Calculated properties

| Formula | System | Method | Remark | Result |
|---|---|---|---|---|
| intergranular Cu in hcp Ru (Σ7 (0001) twist boundary) | substituting for Ru, 2.26 solute atoms per nm² | PBEsol + Landauer transport | the same calculation in r2SCAN missed its lab check on pure metals' clean boundaries; the solute changed the boundary's structure; may not be converged | specific resistance added to the clean boundary's 0.050 fΩ m²; specific resistance 0.675 fΩ m²; mean electron reflection probability 53.1 %; Landauer conductance per area 0.7866 ×10¹⁵ S/m² |
| a-InGaZnO4 model prepared by cooling at 270 K/ps | hydroxyl's O at interstitial H (charge +1) | LAK with a full core hole on r²SCAN geometries | such values missed their lab check; a learned potential made the glass; some sites include a lasting rearrangement of the glass | scatter (1σ) of the shift of the centroid of the O K-edge absorption (over 16 sites) 0.31 eV; shift of the centroid of the O K-edge absorption (relative to the same atom without the defect, mean over the 3 sites where it's bonded to 2 In and 1 Zn) 0.99 eV; shift of the centroid of the O K-edge absorption (relative to the same atom without the defect, mean over the 3 sites where it's bonded to 1 In and 1 Ga) 1.09 eV; shift of the centroid of the O K-edge absorption (relative to the same atom without the defect, mean over the 3 sites where it's bonded to 1 In, 1 Ga and 1 Zn) 1.26 eV |
| amorphous phase of In-Ga-Zn-O with 1:1:2 cation stoichiometry | H atom (of a hydroxyl; nearest O at 0.967 and 2.61 Å; its O has Zn at 2.14 Å (which has 5 O), In at 2.18 Å (6 O), In at 2.37 Å (6 O)) at interstitial H (charge +1; as a hydroxyl; nearest metals Zn at 2.5 Å, Zn at 2.6 Å, In at 2.7 Å, In at 2.8 Å and Ga at 2.9 Å) | r2SCAN | such values missed their lab check, which had only other elements; a learned potential made the glass; includes a lasting rearrangement of the glass | quadrupole coupling C_Q of ²H 0.302 MHz; field-gradient asymmetry η 0.03 |
| Zn_Sn in free-standing monolayer 1T-SnS2 | - | HSE06 | the same atoms are lower as another defect; one charge is never the lowest in HSE06 (negative U); such values missed their lab check | transition level above valence band (+1/0) 0.35 eV; transition level below conduction band (+1/0) 2.17 eV; transition level relative to the vacuum level (+1/0) -7.09 eV |